Calculated properties

Mo₂CuAl [P4/mmm, #123] (same cell size and shape as Ti₂CuAl) was studied in HSE06, where its wavenumber of the lowest-lying optical phonon at the Brillouin zone centre (negative if imaginary) equals 121.1 cm^-1. Within HSE06, SrLaFe [Cmcm, #63] (remark: doubtful: it relaxed to a cell whose proportions differ from the given one's by over 8%) is found to have a wavenumber of the lowest-lying optical phonon at the Brillouin zone centre (negative if imaginary) of -115.0 cm^-1. BSi₂As [I-42d, #122] (-0.5% (100) biaxial strain) was studied in MACE-MPA-0 (machine-learned potential), where its wavenumber of the lowest-lying optical phonon at the Brillouin zone centre (negative if imaginary) equals 95.58 cm^-1. Within HSE06+D3, TeSe₂ [C2, #5] (-3% strain along [010], no Poisson relaxation) is found to have a wavenumber of the lowest-lying optical phonon at the Brillouin zone centre (negative if imaginary) of 101.3 cm^-1. Tl₂BaSn₂Te₄ [C2/m, #12] was studied in PBEsol, where its wavenumber of the lowest-lying optical phonon at the Brillouin zone centre (negative if imaginary) equals 22.77 cm^-1. CaYLiS₃ [C2/m, #12] was studied in SevenNet-l3i5 (machine-learned potential), where its wavenumber of the lowest-lying optical phonon at the Brillouin zone centre (negative if imaginary) equals 81.16 cm^-1. CdZnSeTe [P3m1] (-1.5% biaxial strain in the (0001) plane) was studied in r²SCAN, where its wavenumber of the lowest-lying optical phonon at the Brillouin zone centre (negative if imaginary) equals 23.21 cm^-1. GaAl₂BP₄ [R3m, #160] (+1.2% (0001) biaxial strain) was studied in r²SCAN, where its wavenumber of the lowest-lying optical phonon at the Brillouin zone centre (negative if imaginary) equals 80.88 cm^-1. Cu₂CdHfSe₂Te₂ [Fmm2, #42] was studied in r²SCAN, where its wavenumber of the lowest-lying optical phonon at the Brillouin zone centre (negative if imaginary) equals 40.88 cm^-1. Nb2AlC [R-3m] (-1.5% biaxial strain in the (0001) plane) was studied in r²SCAN, where its wavenumber of the lowest-lying optical phonon at the Brillouin zone centre (negative if imaginary) equals 157.7 cm^-1. Cs₂LiInF₆ [P-3m1, #164] was studied in PET-MAD-S 1.6 (machine-learned potential), where its wavenumber of the lowest-lying optical phonon at the Brillouin zone centre (negative if imaginary) equals 44.05 cm^-1. Within r2SCAN+rVV10, ZrMo₃Se₂Te₆ [P3m1, #156] is found to have a wavenumber of the lowest-lying optical phonon at the Brillouin zone centre (negative if imaginary) of 13.66 cm^-1. Within HSE06+D3, CuAu-ordered copper aluminum selenide (+1.6% uniaxial strain parallel to [110]) is found to have a wavenumber of the lowest-lying optical phonon at the Brillouin zone centre (negative if imaginary) of 62.38 cm^-1. Within r²SCAN, MnFe₂Co [I4/mmm, #139] (remark: doubtful: it relaxed to a cell whose proportions differ from the given one's by over 8%) is found to have a wavenumber of the lowest-lying optical phonon at the Brillouin zone centre (negative if imaginary) of 174.5 cm^-1. B19 WIr [Pmma, #51] (-1.5% (010) biaxial strain) was studied in PBEsol, where its wavenumber of the lowest-lying optical phonon at the Brillouin zone centre (negative if imaginary) equals 107.6 cm^-1. SbI₃Br₂Cl₆ [P-1, #2] (3 GPa) was studied in HSE06+D3(BJ), where its wavenumber of the lowest-lying optical phonon at the Brillouin zone centre (negative if imaginary) equals 55.33 cm^-1.